crystal & system & functional & result \\
\hline
hafnon (hafnium silicate) & interstitial nickel atom & DD-RSH-CAM & distance from the Ni atom to its nearest neighbour, O (charge +3) 1.79 Å; distance from the Ni atom to its nearest neighbour, O (charge +2) 1.91 Å; distance from the Ni atom to its nearest neighbour, O (charge +1) 1.91 Å; distance from the Ni atom to its nearest neighbour, O (charge -1) 1.97 Å; distance from the Ni atom to its nearest neighbour, O (charge -2) 1.95 Å; distance from the Ni atom to its nearest neighbour, O (charge -4) 2.07 Å \\
LiNbO3-type lithium tantalate & substitutional nickel impurity at the lithium site & HSE & distance from the Ni atom to its nearest neighbour, O (charge 0) 2.07 Å; displacement of the Ni atom from the lattice site (charge 0) 0.13 Å; distance from the Ni atom to its nearest neighbour, O (charge -1) 1.84 Å; displacement of the Ni atom from the lattice site (charge -1) 0.85 Å \\
alpha-quartz germanium dioxide & interstitial nickel atom & r²SCAN & distance from the Ni atom to its nearest neighbour, O (charge +3) 1.81 Å; distance from the Ni atom to its nearest neighbour, O (charge +2) 1.99 Å; distance from the Ni atom to its nearest neighbour, O (charge +1) 2.02 Å; distance from the Ni atom to its nearest neighbour, O (charge 0) 1.83 Å; distance from the Ni atom to its nearest neighbour, O (charge -1) 1.99 Å \\